r2SCAN+U gives UTlRbCl6 (space group P-31c) an absolute local spin moment on U including SOC of 1.78 μB and a net spin magnetic moment including spin–orbit interaction of 1.90 μB per formula unit.
r²SCAN predicts that UNi2Tl2S4 (space group C2/m) has an absolute local spin moment on Ni including SOC of 0.76 μB, an absolute local spin moment on U including SOC of 1.61 μB and a net spin magnetic moment including spin–orbit interaction of 0.11 μB per formula unit.
r²SCAN predicts that Yb2O2Te (space group P-3m1) has an absolute local spin moment on Yb including SOC of 0.50 μB and a net spin magnetic moment including spin–orbit interaction of 1.10 μB per formula unit.
r2SCAN+U predicts that PtCoLa2O6 (space group R-3) has an absolute local spin moment on Co including SOC of 2.55 μB.
r2SCAN+rVV10 predicts that NpYTl2Se4 (space group P2/m) has an absolute local spin moment on Np including SOC of 3.55 μB.
r2SCAN+U gives PuNiCs2O6 (space group P-3m1) an absolute local spin moment on Ni including SOC of 1.60 μB and an absolute local spin moment on Pu including SOC of 1.28 μB.
r2SCAN+U predicts that CeAc2NiO6 (space group C2/m) has an absolute local spin moment on Ni including SOC of 1.69 μB.
r²SCAN predicts that Pu2TeF4 (space group R-3m) has an absolute local spin moment on Pu including SOC of 4.31 μB and a net spin magnetic moment including spin–orbit interaction of 9.70 μB per formula unit.
r²SCAN gives Fe2Th2Si2C (space group C2/m) an absolute local spin moment on Fe including SOC of 1.63 μB.
r2SCAN+U predicts that MnTl2F8 (space group P-1) has an absolute local spin moment on Mn including SOC of 4.05 μB.
r²SCAN gives Pu4YO10 (space group I4/m) an absolute local spin moment on Pu including SOC of 3.34 μB and a net spin magnetic moment including spin–orbit interaction of 14.42 μB per formula unit.
r²SCAN predicts that IrRhFeW (space group I-4m2) has an absolute local spin moment on W including SOC of 0.21 μB, an absolute local spin moment on Fe including SOC of 2.91 μB and a net spin magnetic moment including spin–orbit interaction of 2.79 μB per formula unit.
r²SCAN predicts that Ga2Ir2CoFeHf2 (space group P-4m2) has an absolute local spin moment on Fe including SOC of 1.74 μB and an absolute local spin moment on Co including SOC of 1.43 μB.
r²SCAN predicts that Sn6EuNa8 (space group P2_1/m) has an absolute local spin moment on Eu including SOC of 6.86 μB.
r2SCAN+rVV10 predicts that YLaI5 (space group P2_1/m) has an absolute local spin moment on La including SOC of 0.18 μB and an absolute local spin moment on Y including SOC of 0.20 μB.
r²SCAN predicts that La2CoPtC (space group P4/mmm) has an absolute local spin moment on Co including SOC of 1.15 μB.